Simulation summary

hybrid DFT (HSE06) run on Sr3O2(AsO4) (Cmc2_1), (010) surface, terminated by 2 O over O, As and 2 Sr, from the bulk band edges finished: ionization energy = 6.29 eV
r2SCAN+rVV10 run on Bi2TeSe2 (R3m) finished: layer exfoliation energy = 19.5 meV/Å^2, energy cost per atom of exfoliating a layer = 60 meV/atom, electrostatic potential step across the monolayer = 0.53 eV, monolayer thickness excluding van der Waals radii = 7.12 Å
r2SCAN+rVV10 with HSE06 band edges run on AsSF (P2_1/m), S_F defect finished: unpaired-electron count n_unp at a net charge of +1 = 0.00, unpaired-electron count n_unp at a net charge of 0 = 1, unpaired-electron count n_unp at a net charge of -1 = 0.00
DFT (r2SCAN) run on Ni0.25Zn0.75O (P6_3mc), substitutionally disordered alloy finished: mean Zn–O NN distance = 1.97 Å, mean Ni–O NN distance = 1.97 Å
r2SCAN with HSE06 band edges run on Ti2Ir2BiAs (Pm), Vac_Ir defect, position 1a, x/a = 0.74, y/b = 0, z/c = 0.01 finished: E_ZPL (hole capture, initial charge 0) = 0.79 eV, lattice relaxation energy for hole capture by the 0 charge state = 0.14 eV, mean phonon energy of the q → q + 1 hole-capture transition with q = 0 = 20 meV, lower bound on the Huang–Rhys factor S for hole capture in charge state 0 = 7.0, classical barrier ΔE_b for non-radiative hole capture in the 0 charge state = 0.78 eV, vertical emission energy for radiative hole capture by the 0 state = 0.65 eV
hybrid DFT (HSE06) run on tetragonal double perovskite Sr2GaSbO6, Si_Sb defect finished: charge-state transition level (0/−) referenced to the VBM = 1.10 eV, charge-state transition level (0/−) under the CBM = 2.13 eV
r2SCAN+U run on MnB4O7 (Cmcm), (010) surface, ending in O over 2 B, Mn, 4 O and 2 O, from the bulk band edges finished: ionization energy = 6.16 eV
DFT (r2SCAN) run on Mg3ZnS4 (P-43m), Mg and Zn on each other's sites, charge: 0 finished: formation energy of a close antisite pair = -0.05 eV